First-principles data

Formula, Symmetry, System, Functional, Remark, Result
a-In–Ga–Zn–O with cation ratio In:Ga:Zn = 2:1:1, -, "O vacancy (charge +1; the missing O was bonded to 2 In and 2 Zn; nearest metals Zn at 1.9 Å, Zn at 2.0 Å, In at 2.4 Å, In at 2.5 Å and Ga at 3.3 Å)", r2SCAN meta-GGA, not checked against measurements; a learned potential made the glass; it may ionize in a larger cell; this form is never the stable one in HSE06, "standard deviation of the whole ESR pattern from In, Ga and H hyperfine splittings 62.3 mT; standard deviation of the whole ESR pattern from In, Ga and H hyperfine splittings (without the nucleus that adds most) 39.6 mT; participation ratio of the spin (as a share of a cell of about 170 atoms) 0.100"
"near-interface Si dangling bond (back bonds: 2 Si, 1 O) in HfO2 on Si(001)", -, "0.4 Å into the Si from interface 1, the upper (001) face of Si against HfO2, total charge +1, reaction: among the atoms of Si-H + H in a bond of the channel, a step that breaks Si-H, Si-O and Si-H and forms Si-Si, Si-H, O-H and Hf-O", r²SCAN + transition-state theory with a kT/h prefactor, one path at one site in one model; a more direct path may be much lower; not checked against measurements, log10 of the zero-point-corrected forward rate per second (at 125 °C) -21.5; log10 of the zero-point-corrected forward rate per second (at 400 °C) -7.2; log10 of the zero-point-corrected reverse rate per second (at 125 °C) -9.2; log10 of the zero-point-corrected reverse rate per second (at 400 °C) 0.1
In-Zn-O in the amorphous phase (In:Zn at. ratio 1:3), -, "O atom (bonded to 2 In and 2 Zn; 3.69 Å from the defect) at interstitial H (charge +1; as a hydroxyl; nearest metals Zn at 2.4 Å, Zn at 2.4 Å, Zn at 2.5 Å, Zn at 2.9 Å and Zn at 2.9 Å)", LAK on r²SCAN geometries, such values missed their lab check; a learned potential made the glass, quadrupole coupling C_Q of ¹⁷O 2.41 MHz
H_i near the interfaces of the Hf0.5Zr0.5O2/SiO2/Si(001) stack, -, "2.8 Å into the amorphous SiO2 from interface 3, the second interface of SiO2 with Hf0.5Zr0.5O2, bonded to 1 O at charge +1, bonded to 1 Si at charge -1", HSE06 hybrid DFT, one site in one model; includes a wider rearrangement of the stack; this method missed its lab check; includes rebonding, mass-weighted displacement ΔQ between the charge states (+1/-1) 20.6 amu^½ Å
periclase (magnesia), -, "N_O, charge +1, spin 1, about D3d symmetry, nucleus: O with 6 Mg at 2.10 to 2.15 Å, 2.92 Å from the atom with the most spin, mean of 6 alike", HSE06 hybrid DFT, -, isotropic ¹⁷O hyperfine coupling a -4.06 MHz; axial ¹⁷O hyperfine coupling b (A∥ = a + 2b) -4.91 MHz; quadrupole coupling eQVzz/h of ¹⁷O -1.10 MHz; field-gradient asymmetry η 0.55; net spin on the atom (in its Voronoi cell) 0.053 electrons; net s spin on the atom (in its PAW sphere) 0.001 electrons
"AB-type thermal ALD of Ru on Ru(0001) (A = [RuCl2(CO)3]2, B = Si2H6)", -, "doses: 10 Pa for 2 s then 100 Pa for 10 s, with 5 s purges", a mean-field microkinetic model on optB88-vdW//rev-vdW-DF2 (worse than guessing on published processes), "this model missed its lab check; the model has no sink for the precursor's carbon, so any that stays limits growth; some by-products' volatility is assumed", lowest temperature of the ALD window (scanned from 50 to 400 °C) 125 °C
"NH2/NH-terminated β-Si3N4(0001) (6.0 NH2 nm⁻², 6.0 NH nm⁻²)", -, "loss peak (mostly the scissor of NH2 bonded to two Si) in the infrared difference spectrum (after less before, reacting groups only, field normal to the surface, 20 cm-1 line width) of the step N-MoCl4* + NH3 → N-MoCl3(NH2)* + HCl (earlier: MoCl5 binds at N-H and loses Cl as HCl; one surface proton had also moved), 1.5 nm² cell", r²SCAN+rVV10, not checked against measurements; the product may have lower forms, "infrared intensity lost (per cell, as that of one line of the same height) 7.1 km/mol"
aluminum, Fm-3m, "under a constant hydrostatic tension of 2 GPa, in tension along [111], other stresses relaxed, stress and strain counted from the hydrostatic state", r2SCAN meta-GGA, not checked against measurements; in r2SCAN an instability sets in before the peak, ideal tensile strength (first peak of the true stress) 10.5 GPa; engineering tensile strain at the peak stress 22.5 %
atomic Cl adsorbed on Al-terminated θ-CuAl2(001) precovered with 13.7 O per nm², -, 1.46 nm² cell, rev-vdW-DF2, the surface itself rearranges; the layer rearranges into a lower form than its reference; the layer has a lower arrangement that the search missed; may include a further rebuilding of the surface, net Bader charge on the adsorbate -0.82 e; work function change on adsorption 0.10 eV; highest harmonic wavenumber of the adsorbate 263 cm-1
gas-phase dissociation tBu-amd⁺ (rearranged) → (CH3)2CNC(CH3)NC(CH3)3⁺ + CH3, -, "parent molecule: the neutral radical of the N,N'-di-tert-butylacetamidinato ligand", ωB97M-V//ωB97X-D3(BJ), not checked against measurements, dissociation energy at 0 K 3.28 eV
gallium(III) arsenide, F-43m, "thallium at a substitutional gallium site at the extrinsic stacking fault on the (111) plane, charge 0", r²SCAN (VASP), -, relaxation volume (far from the fault) 13.1 Å³
Ga-Zn-O in the amorphous phase (Ga:Zn at. ratio 2:1), -, "Ga atom (neighbours O at 1.83, 1.91, 1.92, 1.99 and 2.16 Å; nearest metal Ga at 2.84 Å; 4.91 Å from the defect) at an O vacancy (charge +1; the missing O was bonded to 2 Ga and 1 Zn; nearest metals Ga at 1.4 Å, Ga at 1.8 Å, Zn at 2.6 Å, Ga at 3.5 Å and Zn at 3.6 Å)", LAK on r²SCAN geometries, a learned potential made the glass; this form is never the stable one in HSE06, net s spin on the atom (in its PAW sphere) 0.001 electrons; net p spin on the atom (in its PAW sphere) 0.001 electrons; net d spin on the atom (in its PAW sphere) 0.001 electrons
diffusion of the Si self-interstitial along the coincidence interface of tetragonal MoSi2(110) with N-terminated TiN(111), -, "matched at 4:9 surface cells, rotated by 0.1°, TiN strained by 0.9% and 0.6%", GGA-PBEsol, the same calculation in r2SCAN missed its lab check; an idealized interface, "migration barrier (along [-111]) 0.83 eV; migration barrier (in the plane, perpendicular to [-111]) 0.83 eV; migration barrier in the easiest direction minus the bulk's 0.42 eV; migration barrier in the easiest direction minus the bulk's, plus the segregation energy -5.47 eV"
ScCu2 intermetallic, I4/mmm, r2SCAN structure, HSE06 + Boltzmann transport with a constant relaxation time, the same calculation in r2SCAN missed its lab check on Hall coefficients for a constant mean free path, ordinary weak-field Hall coefficient at 295 K (negative if electron-like) (field along a) -2.67 ×10⁻¹⁰ m³/C; ordinary weak-field Hall coefficient at 295 K (negative if electron-like) (field along c) 1.17 ×10⁻¹⁰ m³/C; ordinary weak-field Hall coefficient at 295 K (negative if electron-like) (averaged over directions) -1.39 ×10⁻¹⁰ m³/C
β-Ga2O3, C2/m, "Se on O's site, threefold (two octahedral Ga neighbors) O site, neutral, 1e20 defects/cm³, averaged over directions", PBEsol (partly with r²SCAN force constants) + T-matrix and Boltzmann transport, the same calculation in r2SCAN missed its lab check, lattice thermal conductivity at 200 K 23.1 W/(m K); lattice thermal conductivity at 400 K 11.0 W/(m K); lattice thermal conductivity at 600 K 7.36 W/(m K)
gaseous AsO2Br⁻, -, "doublet, anion of: bromodioxoarsenic", ωB97X-D3(BJ), -, Hirshfeld charge on the As atom 0.29 e; Hirshfeld charge on each O atom -0.47 e; Hirshfeld charge on the Br atom -0.34 e; Hirshfeld spin population on the As atom 0.37; Hirshfeld spin population on each O atom 0.23; Hirshfeld spin population on the Br atom 0.16
Si substituting for Co at the coincidence interface of B20 CoSi(001) with Ti(0001), -, "substituting on the most compressed Co site, one antisite atom per 1.15 nm², matched at 6:15 surface cells, rotated by 0°, Ti strained by 3.4% and -0.5%", r2SCAN meta-GGA, "not checked against measurements; an idealized interface, with no sites tried inside the Ti; the partner has distorted; a lower, rearranged form isn't counted; may not be fully relaxed; the host has moments that may be an artifact; the interface was relaxed in a higher electronic state", segregation energy from a substitutional site in bulk CoSi (negative if bound) -0.77 eV
Pd(111) at zero adsorbate coverage, -, "etch step CHF3(g) → CHF2 (on 1 Pd) + F (on 3 Pd) (CHF3 breaking its C-F bond), 1.05 nm² cell", rev-vdW-DF2//r²SCAN+rVV10, not checked against measurements; its electronic state is in doubt, adsorption energy before reaction (negative if bound) -0.17 eV; reaction energy (from the separated reactants to the product) 0.53 eV
H-passivated AlN(0001), -, "reaction GaCH3(g) + H* → GaH(CH3)* (insertion in a surface bond) at a surface Al atom, H on three top atoms in four, 1.00 nm² cell", HSE06-D3(BJ)//r²SCAN+rVV10, not checked against measurements; the saddle may be that of another motion, activation barrier (from the adsorbed state) 1.49 eV; transition-state energy (relative to the separated reactants) -1.50 eV
Lu2Pt intermetallic, Pnma, "r2SCAN structure, axes b < a < c", r²SCAN + Boltzmann transport with a constant mean free path, "this method missed its lab check; the bands' parts of the mean Hall coefficient nearly cancel, so unequal scattering could change even its sign; so anisotropic that a polycrystal's value can lie far from the mean", apparent carrier density from the size of the mean Hall coefficient at 295 K 10.8 ×10²² cm⁻³; Hall mobility at 295 K per nm of mean free path 0.260 cm²/(V s)
single gas-phase pair of neutral Ne and Ni atoms, -, lowest electronic state found, scalar-relativistic r²SCAN, -, highest occupied orbital energy (0.15 Å apart) -7.42 eV; highest occupied orbital energy (0.2 Å apart) -6.59 eV; highest occupied orbital energy (0.25 Å apart) -5.92 eV; highest occupied orbital energy (0.3 Å apart) -4.42 eV; highest occupied orbital energy (0.35 Å apart) -7.26 eV; highest occupied orbital energy (0.4 Å apart) -7.53 eV
charge-compensated Y-doped tetragonal Hf0.5Zr0.5O2 (P42/nmc) with Y on 12.5% of cation sites and vacancies on 3.12% of O sites, -, "clamped to the polar phase's (001) plane at 0% biaxial strain, in its own lowest orientation, one quasi-random Hf14Zr14Y4O62 cell", GGA-PBEsol, "not checked against measurements; the tetragonal cell is distorted, and is tetragonal only on average", calculated band gap (counting any defect levels) 3.94 eV
Ir(111) + adatom, -, "reaction Ir(HCOO)3* → Ir(HCOO)3(g) at the added Ir atom (originally bonded to 3 Ir), 1.59 nm² cell", r²SCAN+rVV10, not checked against measurements; a state may be metastable, desorption energy of the etch product 4.72 eV
aluminium oxide, -, "O knock-on, corundum structure, bonded to 4 Al, 190-atom cell at 0 K, kicked along [-0.77 -0.23 1 0.05], 53° from pointing at a bonded neighbour, on a line that passes 0.6 Å from the O atom 2.5 Å ahead", r²SCAN molecular dynamics, this method missed its lab check in oxides; from the kinematics of one head-on collision with a free atom, minimum Xe ion energy to give the threshold recoil (for any lasting damage) 61.2 eV; minimum electron energy to give the threshold recoil (for any lasting damage) 151 keV